Calculations on an O atom (bonded to 2 Si at 1.64 to 1.71 Å with an angle of 134°; 2.8 Å from the defect's centre; 2.1 Å into the Si from the interface) at a regular Si-Si bond with added H (charge +1; 1.9 Å into the Si from the interface) in a stack of structural model 2 of SiO2 on (001)-oriented Si with HSE06 (remark: one small model of the interface) yield an IAO atomic charge of oxygen in the electronic ground state of -0.86 e.